{"formula": "α-cristobalite SiO2(101) with 4.9 single silanols per nm²", "case": "Hf atom (bonded to 4 I, and to O of the surface) of intact adsorbed HfI4, coverage 0.61 per nm²", "xc": "r2SCAN ΔSCF on r2SCAN+rVV10 geometries", "remark": "its lab check passed, but had no case like this; its calibration, in a metal, may not carry over; less sure for a transition metal in a compound", "binding energy Eb of the hafnium 4f7/2 level with respect to the vacuum level of the surface without adsorbates (calibrated to one measured line) [eV]": 22.72}
{"formula": "amorphous Si3N4 with 4.3 NH2 and 4.3 NH per nm²", "case": "Hf atom (in HfI3; bonded to 3 I, and to 3 N of the surface) of reacted HfI4 (split into HfI3 (on N) and I (on Si)), coverage 0.86 per nm²", "xc": "PBEsol ΔSCF on r2SCAN+rVV10 geometries", "remark": "its lab check passed, but had no case like this; one small patch, and a learned potential made the glass; the surface is metastable, as it has a lower form; its calibration, in a metal, may not carry over; other products may be lower; less sure for a transition metal in a compound", "binding energy Eb of the hafnium 4f7/2 level with respect to the vacuum level of the surface without adsorbates (calibrated to one measured line) [eV]": 19.96}
{"formula": "Si-terminated bare CoSi₂(111) surface (outermost trilayer Si-Co-Si)", "case": "Hf atom (in Cl3Hf; bonded to 3 Cl, and to 4 Si and 3 Co of the surface) of reacted HfCl4 (split into Cl3Hf (on Co and Si) and Cl (on Co and Si)), areal coverage of 0.91 per square nanometer", "xc": "PBEsol ΔSCF on r2SCAN+rVV10 geometries", "remark": "its lab check passed, but had no case like this; its calibration, in a metal, may not carry over; other products may be lower; less sure for a transition metal in a compound", "hafnium 4f7/2 electron binding energy below the Fermi level after calibration against a single experimental peak [eV]": 15.46}
{"formula": "hydroxylated monoclinic HfO₂(1̄11) surface (2.3 terminal OH/nm², 2.3 bridging OH/nm²)", "case": "surface Hf atom (bonded to 6 O, and to N of the adsorbate; 1.8 Å below the adsorbate-free surface's top heavy atom; one of 2 alike) beside the adsorbed product of the step O-H* + Zr(NMe2)4 → O-Zr(NMe2)3* + HNMe2, areal coverage of 0.76 per square nanometer", "xc": "HSE06 ΔSCF on r2SCAN+rVV10 geometries", "remark": "its lab check passed, but had no case like this; its calibration, in a metal, may not carry over; the product may have lower forms; less sure for a transition metal in a compound", "binding energy Eb of the hafnium 4f7/2 level with respect to the vacuum level of the surface without adsorbates (calibrated to one measured line) [eV]": 21.29}
{"formula": "amorphous InGaZnO₄ with 6.9 OH groups/nm²", "case": "Hf atom (in Cl2Hf; bonded to 2 Cl, and to 2 O of the surface) of the adsorbed product of the step O-H* + O-HfCl3* → (O)2HfCl2* + HCl (earlier: HfCl4 binds at O-H and loses Cl as HCl), areal coverage of 0.86 per square nanometer", "xc": "r2SCAN ΔSCF on r2SCAN+rVV10 geometries", "remark": "its lab check passed, but had no case like this; one small patch, and a learned potential made the glass; the surface is metastable, as it has a lower form; its calibration, in a metal, may not carry over; the product may have lower forms; less sure for a transition metal in a compound", "binding energy Eb of the hafnium 4f7/2 level with respect to the vacuum level of the surface without adsorbates (calibrated to one measured line) [eV]": 20.88}
{"formula": "bare MgO(100)", "case": "Hf atom (bonded to 4 Cl, and to O of the surface) of intact adsorbed HfCl4, coverage 0.71 per nm²", "xc": "PBEsol ΔSCF on r2SCAN+rVV10 geometries", "remark": "its lab check passed, but had no case like this; its calibration, in a metal, may not carry over; a bond of the surface opens; less sure, as electrons probably drifted into a level that the hole pulls down; less sure for a transition metal in a compound", "binding energy Eb of the hafnium 4f7/2 level with respect to the vacuum level of the surface without adsorbates (calibrated to one measured line) [eV]": 21.41}
{"formula": "pristine p(2×2)-reconstructed Si(100) with buckled dimers", "case": "Hf atom (in Cl2Hf; bonded to 2 Cl, and to 3 Si of the surface) of reacted HfCl4 (split into Cl2Hf (on Si) and 2 × Cl (on Si)), areal coverage of 0.85 per square nanometer", "xc": "HSE06 ΔSCF on r2SCAN+rVV10 geometries", "remark": "its lab check passed, but had no case like this; its calibration, in a metal, may not carry over; other products may be lower; less sure, as electrons probably drifted into a level that the hole pulls down; less sure for a transition metal in a compound", "binding energy Eb of the hafnium 4f7/2 level with respect to the vacuum level of the surface without adsorbates (calibrated to one measured line) [eV]": 20.99}
{"formula": "clean (1̄11)-oriented monoclinic ZrO₂ surface", "case": "Hf atom (in Cl3Hf; bonded to 3 Cl, and to 2 O of the surface) of the adsorbed product of the step HfCl4 → HfCl3* + Cl*, areal coverage of 0.75 per square nanometer", "xc": "r2SCAN ΔSCF on r2SCAN+rVV10 geometries", "remark": "its lab check passed, but had no case like this; its calibration, in a metal, may not carry over; the product may have lower forms; less sure for a transition metal in a compound", "binding energy Eb of the hafnium 4f7/2 level with respect to the vacuum level of the surface without adsorbates (calibrated to one measured line) [eV]": 22.11}
{"formula": "p(2×1)-O/Mo(110) (0.5 ML, threefold hollow)", "case": "Hf atom (bonded to 4 Cl, and to 2 O of the surface) of intact adsorbed HfCl4, areal coverage of 0.89 per square nanometer", "xc": "RPBE ΔSCF on r2SCAN+rVV10 geometries", "remark": "its lab check passed, but had no case like this; its calibration, in a metal, may not carry over; at best metastable, as a reacted form is lower; less sure for a transition metal in a compound", "hafnium 4f7/2 electron binding energy below the Fermi level after calibration against a single experimental peak [eV]": 16.51}
{"formula": "Ru(0001)-p(2×2)-O (θ = 1/4, hcp sites)", "case": "Hf atom (bonded to 4 I, and to O and 2 Ru of the surface) of intact adsorbed HfI4, areal coverage of 0.99 per square nanometer", "xc": "RPBE ΔSCF on r2SCAN+rVV10 geometries", "remark": "its lab check passed, but had no case like this; partly dissociated, with a bond stretched by over 18%; its calibration, in a metal, may not carry over; a bond of the surface opens; less sure for a transition metal in a compound", "hafnium 4f7/2 electron binding energy below the Fermi level after calibration against a single experimental peak [eV]": 15.42}
{"formula": "hydroxylated β-Ga2O3(010), with 5.8 terminal OH and 5.8 bridging OH per nm²", "case": "Hf atom (in C9H24HfN3; bonded to 3 N, and to 3 O of the surface) of the adsorbed product of the step O-H* + Hf(NEtMe)4 → O-Hf(NEtMe)3* + HNEtMe, coverage 0.73 per nm²", "xc": "HSE06 ΔSCF on r2SCAN+rVV10 geometries", "remark": "its lab check passed, but had no case like this; its calibration, in a metal, may not carry over; the product may have lower forms; less sure for a transition metal in a compound", "binding energy Eb of the hafnium 4f7/2 level with respect to the vacuum level of the surface without adsorbates (calibrated to one measured line) [eV]": 20.03}